RbSrGeCl5 in C2/c / r2SCAN+rVV10 / volume per atom 32.2 A^3/atom